Computed values

compound  space group  functional  remark  result
rhombohedral BiLa₂Se  R3̄m  r2SCAN+rVV10  -  DOS-weighted average of E − E_F over occupied Bi 6p states -2.25 eV; selenium 4p occupation number per atom 4.5; DOS-weighted average of E − E_F over occupied Se 4p states -4.34 eV
cubic Cu₄SnZn  F4̄3m  r2SCAN  -  copper electric field gradient (V_zz) -7.02 ×10²¹ V/m²; quadrupole asymmetry parameter for copper 0.00; magnitude of the Cu quadrupole coupling constant 37.4 MHz; highest pure quadrupole resonance frequency of copper 18.7 MHz; zinc electric field gradient (V_zz) 0.00 ×10²¹ V/m²; tin electric field gradient (V_zz) 0.00 ×10²¹ V/m²
monoclinic AsGaO₆Zn₂  C2/c  r2SCAN  -  electron effective mass m_e* at 9° to [101] 0.28 mₑ; electron effective mass perpendicular to that direction 0.27 mₑ
tetragonal Ni₉Si₂Ti  P4/mmm  r2SCAN  -  titanium 3d occupation number per atom 3.0; DOS-weighted average of E − E_F over occupied Ti 3d states -2.85 eV; nickel 3d occupation number per atom 8.9; DOS-weighted average of E − E_F over occupied Ni 3d states -2.17 eV; silicon 3p occupation number per atom 3.0; DOS-weighted average of E − E_F over occupied Si 3p states -5.11 eV
rhombohedral Ba₃FeSe₆U  R3̄c  r2SCAN+rVV10  -  elastic stiffness constant C11 83.8 GPa; elastic stiffness constant C12 31.5 GPa; elastic stiffness constant C13 28.8 GPa; elastic stiffness constant C33 111 GPa; elastic stiffness constant C44 27.4 GPa; elastic stiffness constant C14 1.6 GPa
Y2MnFe  R3m  r2SCAN+rVV10  -  saturation magnetisation μ_0M_s 0.067 T; spin polarization at the Fermi level -25 %
Hf3CoRu2  P4/mmm  r2SCAN  -  formation energy from the elements -0.7 eV/atom
hexagonal Na₂NbSe₄Ta  P6̄m2  r2SCAN  -  mean atomic volume 20 Å^3/atom
orthorhombic ruthenium monoboride  Immm  r2SCAN  -  worst-axis ρ_0λ 31.0 ×10⁻¹⁶ Ω m²
Hf3Al3C  Fd-3m  r2SCAN  metallic, and in good metals electrons carry most of the heat  bulk-to-shear modulus ratio 1.59; longitudinal sound velocity 5.39 km/s; transverse sound velocity 3.15 km/s; average speed of sound 3.49 km/s; Debye temperature (Θ_D) 409 K; κ_L,min 1.0 W/m-K
monoclinic C₉H₂₄Ga₂N₂  P2/c  r2SCAN+rVV10  -  nitrogen 2p occupation number per atom 3.2; band center ε_2p − E_VBM of occupied N states -4.48 eV; hydrogen 1s occupation number per atom 0.7; band center ε_1s − E_VBM of occupied H states -5.14 eV; gallium 4s occupation number per atom 0.9; band center ε_4s − E_VBM of occupied Ga states -4.87 eV
TlCrSn2Cl8  P-1  HSE06  -  computed band-gap energy 2.9 eV